Simulation summary

Within r2SCAN+rVV10, a film of SiGe(110) [F-43m] on Sr2Ta2O7(010) [Cmcm] is found to have an interfacial work of separation of 1.02 J/m2, a minimum atom–atom distance between film and substrate of 1.77 Å and an interface dipole potential step ΔV of 1.52 eV.
Within r2SCAN+rVV10, a film of CdCN2(01-12) [R-3m] on BaAl2O4(10-10) [P6322], coincidence cell 2 is found to have an interfacial work of separation of 1.40 J/m2, a minimum atom–atom distance between film and substrate of 1.85 Å and an interface dipole potential step ΔV of -0.210 eV.
Within r2SCAN+rVV10 with HSE06 band edges, Pb(001) on GeO2(101) (rutile structure) is found to have a φ_Bn of 0.625 eV.
Within r2SCAN+rVV10, a film of Pt2B(0001) [P63/mmc] on Pt(111) [Fm-3m] is found to have an interfacial work of separation of 3.71 J/m2, a minimum atom–atom distance between film and substrate of 2.87 Å and a junction contact potential of -0.541 eV.
a film of Ti9Se2(010) [Pbam] on VP(10-10) [P63/mmc] was studied in r2SCAN+rVV10, where its interfacial work of separation equals 2.46 J/m2, its minimum atom–atom distance between film and substrate equals 2.36 Å and its junction contact potential equals -0.851 eV.
a film of MgGeP2(001) [I-42d] on CaTe(100) [Fm-3m] was studied in r2SCAN+rVV10, where its interfacial work of separation equals 0.518 J/m2, its minimum atom–atom distance between film and substrate equals 2.54 Å and its interface dipole potential step ΔV equals 1.16 eV.
Cr(110)/Hf-terminated SrHfO3(010) was studied in r2SCAN+rVV10 with HSE06 band edges, where its φ_Bn equals 1.90 eV.
Cd(0001)/Sr-terminated SrHfO3(101) was studied in r2SCAN+rVV10 with HSE06 band edges, where its φ_Bn equals 2.75 eV.
a film of Au(110) [Fm-3m] on Si3Ge(112) [P-4m2] [diamond structure (110)], coincidence cell 3 was studied in r2SCAN+rVV10 (remark: this method failed a lab check: work of separation), where its interfacial work of separation equals 2.38 J/m2.
Within r2SCAN+rVV10 with HSE06 band edges, the RbAgO(110) [I4/mmm]/YPO4(100) [I41/amd] interface is found to have a VBO (film relative to the substrate) of 2.19 eV and a CBO (film relative to the substrate) of -2.80 eV.
Within r2SCAN, La on AlGaSb2(110) is found to have an interfacial energy of -2.99 J/m2.
Within r2SCAN+rVV10 with HSE06 band edges, Rh(001)/PbF2(110) is found to have a φ_Bn of 2.53 eV.